First-principles data

We ran HSE on a sheet of BiSb₃Te₄Se₂ and found that its EA is 4.31 eV.

When a sheet of HfTiN2Cl2 (Pmm2) (1 layer) is calculated with DFT-LDA, the computed lowest direct bandgap is 0.925 eV.

When the (010) face of monoclinic TcO₂ (t_film = 9.5 Å) is calculated with r²SCAN, the work function Φ is 5.69 eV.

When the (112̄0) face of AsP (R3m) (t_film = 12.7 Å) is calculated with DFT-LDA, the EA is 4.91 eV.

We ran PET-MAD-S 1.6 (machine-learned potential) on the (112̄0) face of Li₂CuAlAs₂ (R3m) (t_film = 8.3 Å) and found that its surface formation energy is 0.59 J m⁻².

We ran r2SCAN+rVV10 on a N atom occupying an O lattice site (site 2 of 4) in NiO₈ICl (R3) (1/24 substitution) and found that its a-axis length is 4.927 angstrom, its unit cell dimension c is 21.52 angstrom, its average distance from the dopant site to its nearest neighbor is 1.493 angstrom and its lattice volume change on a per-atom basis is 0.331 %.

When YScAlN₃ (P2/m) is calculated with GGA-PBEsol, the ΔHf is -1.62 eV atom⁻¹.

We ran rev-vdW-DF2 on a neutral Mo-on-Te antisite defect (site 1 of 2) in Mo₂SSeTe₂ (P3m1) (supercell size: 24 atoms) and found that its average outward displacement of the defect's nearest neighbors is -0.080 angstrom and its maximum displacement of a host atom from its unrelaxed position is 0.099 angstrom.

We ran HSE06@PBE on a sheet of Si₃H (Cl substituted for the outermost H atoms) and found that its computed bandgap energy is 1.35 eV.

When FeSi-type CrSi is calculated with PW91, the electronic density of states near the Fermi level (within about 0.4 eV) is 0.990 states/eV per atom.

When InAl₃N₂AsP (Pm) is calculated with DFT-LDA, the electronic density of states near the Fermi level (within about 0.4 eV) is 0.099 states/eV per atom.

We ran GGA-PBEsol on a (001) film of TiSi₂ (slab thickness of about 8 Å) and found that its a-axis length is 4.733 angstrom, its unit-cell edge length b is 4.733 angstrom, its mean nearest-neighbor separation is 2.506 angstrom and its thickness excluding van der Waals radii is 6.398 angstrom.

When W3S5Se (Cm) is calculated with r²SCAN, the computed width of the largest electronic gap close to EF is 1.010 eV and the computed E_LUMO − E_HOMO is 1.010 eV.

When a sheet of 1T-VTe2 (P-3m1) (4 layers) is calculated with r2SCAN+rVV10, the electronic density of states near the Fermi level (within about 0.2 eV) is 0.672 states/eV per atom, the near-EF spin polarization is 75.30 % and the highest spin moment of any atom is 1.594 μ_B.

When the neutral Te self-interstitial in LaGaTe₃ (P3m1) (35-atom supercell, elemental reference states) is calculated with MACE-MPA-0 (machine-learned potential) (remark: doubtful: it includes the strain energy of another functional's geometry), the E_form is 0.98 eV.

When the (010) surface of TaNbC2 (R-3m) (4.7 Å film) is calculated with GGA-PBE (remark: doubtful: it includes the strain energy of another functional's geometry), the surface formation energy is 3.38 J m⁻².

When ScHf₃N (Cmcm) is calculated with GGA-PBEsol, the volume per atom is 17.9 Å3/atom.

We ran r2SCAN+rVV10 on W₄TeS₃Se₄ (Pm) (remark: doubtful) and found that its conduction-band effective mass is 0.50 m_0.

When GaAlIn₃Sb₅ (Cm) is calculated with r²SCAN, the ΔHf is -0.24 eV atom⁻¹.

When the (101̄0) face of wurtzite MgTe (P6₃mc) (t_film = 4.0 Å) is calculated with r2SCAN+D4, the surface formation energy is 0.35 J m⁻².

We ran PBE+D3(BJ) on a sheet of YScCl₆ (R3) (1L) and found that its computed bandgap energy is 4.15 eV.

When a neutral H interstitial in NaAg2 (Fd-3m) (24-atom cell, Na-rich) is calculated with PET-MAD-S 1.6 (machine-learned potential), the E_form is 0.32 eV.

When the (110) face of ordered Sc₀.₅Al₀.₅N (P4/mmm) (t_film = 4.3 Å) is calculated with DFT-LDA (remark: doubtful: it includes the strain energy of another functional's geometry), the surface formation energy is 1.42 J m⁻².

When CoNiB (Fmmm) is calculated with LAK, the electronic density of states near the Fermi level (within about 0.4 eV) is 0.651 states/eV per atom, the near-EF spin polarization is -52.23 % and the highest spin moment of any atom is 1.591 μ_B.

We ran r²SCAN on a neutral Si-on-W antisite (next to 2 Ge and 8 Si) in W4Ge3Si5 (Amm2) (24-atom cell) and found that its electronic density of states near the Fermi level (within about 0.4 eV) is 0.243 states/eV per atom.

We ran GGA-PBEsol on Si₂GeC (P4̄m2) and found that its volume per atom is 15.0 Å3/atom.

We ran GGA-PBE on monoclinic HfO₂ (remark: doubtful: it includes the strain energy of another functional's geometry) and found that its ΔHf is -3.53 eV atom⁻¹. In experiments on it, the formation enthalpy is -1144.7 kJ/mol (monoclinic, 298 K).

When a neutral Sn-on-Si antisite defect (site 1 of 6) in SnSi₁₁ (P4̄m2) (24-site supercell, μ_Sn at the Sn-rich limit) is calculated with PW91 (remark: doubtful: it includes the strain energy of another functional's geometry), the E_form is 0.89 eV.

We ran SevenNet-0 (machine-learned potential) on VFeB₂ (Amm2) (remark: doubtful: it relaxed to a cell whose proportions differ from the given one's by over 8%) and found that its arithmetic mean of the Voigt and Reuss shear moduli is 57.95 GPa, its VRH Young's modulus is 161.2 GPa, its ν (Hill average) is 0.391, its speed of sound (longitudinal, polycrystalline) is 7.229 km/s, its isotropic aggregate VS is 3.060 km/s and its Debye temperature from elastic constants is 502.5 K.

When a sheet of Pt3S3TeSe2 is calculated with LDA+SOC (remark: doubtful), the EA is 4.24 eV.

When the (0001) face of SnO₂ (P3₂21) (t_film = 12.8 Å) is calculated with GGA-PBE, the surface formation energy is 0.32 J m⁻².

When the (010) face of ordered Ge₀.₅Si₀.₅O₂ (Cc) (t_film = 4.4 Å) is calculated with GGA-PBE, the computed bandgap energy is 4.16 eV.